| compound | space group | theory | result | measured |
|---|---|---|---|---|
| rhombohedral Rb2Mg(SeO3)2 | R-3m | r²SCAN shifted to the HSE06 gap | n(E ⊥ c) at 589 nm 1.82; refractive index n_c at 589 nm 1.67 | - |
| Al2GeO4F2 | Pnma | r²SCAN shifted to the HSE06 gap | refractive index at 589 nm for light polarized along a 1.63; real part of the refractive index for E ∥ b at 589 nm 1.64; refractive index n_c at 589 nm 1.63 | - |
| triclinic C13H16O4 | P-1 | r²SCAN+rVV10 shifted to the HSE06 gap | n(589 nm) at 34° from the b axis 1.52; refractive index at 589 nm at 55° to the c axis 1.81; refractive index at 589 nm at 35° to the c axis 2.00 | - |
| orthorhombic K2OsCOBr5 | Pnma | r²SCAN+rVV10 shifted to the HSE06 gap | refractive index at 589 nm for light polarized along a 2.36; real part of the refractive index for E ∥ b at 589 nm 2.42; refractive index n_c at 589 nm 2.27 | - |
| tetragonal LuPO4 | I41/a | r²SCAN shifted to the HSE06 gap | n(E ⊥ c) at 589 nm 1.84; refractive index n_c at 589 nm 1.83 | LuPO4 (I41/amd): refractive index = 1.675 (at 589 nm, in the basal plane), refractive index = 1.855 (at 589 nm, along c) |
| tetragonal Rb4GaCl5 | I4 | r²SCAN+rVV10 shifted to the HSE06 gap | n(E ⊥ c) at 589 nm 1.70; refractive index n_c at 589 nm 1.71 | - |
| orthorhombic Mg2TiSiN4 | Pmn21 | r²SCAN shifted to the HSE06 gap | refractive index at 589 nm for light polarized along a 2.29; real part of the refractive index for E ∥ b at 589 nm 2.22; refractive index n_c at 589 nm 2.33 | - |
| monoclinic C6H16I2N2Pt | C2/c | r²SCAN+rVV10 shifted to the HSE06 gap | refractive index at 589 nm at 29° to the c axis 1.79; index of refraction at 589 nm along a principal axis tilted 46° from a 1.95; real part of the refractive index for E ∥ b at 589 nm 2.01 | - |
| orthorhombic GaIrS | Pmn21 | r²SCAN shifted to the HSE06 gap | refractive index at 589 nm for light polarized along a 4.71; real part of the refractive index for E ∥ b at 589 nm 4.56; refractive index n_c at 589 nm 4.21 | - |
| rhombohedral BiMg2SbO6 | R3 | r²SCAN shifted to the HSE06 gap | n(E ⊥ c) at 589 nm 2.14; refractive index n_c at 589 nm 2.12 | - |
| orthorhombic Li5ThP3 | Cmcm | r²SCAN shifted to the HSE06 gap | refractive index at 589 nm for light polarized along a 3.20; real part of the refractive index for E ∥ b at 589 nm 3.61; refractive index n_c at 589 nm 3.76 | - |
| ZnNiCrO(PO4)2 | Pnma | r²SCAN+U shifted to the HSE06 gap | refractive index at 589 nm for light polarized along a 1.92; real part of the refractive index for E ∥ b at 589 nm 1.84; refractive index n_c at 589 nm 2.08 | - |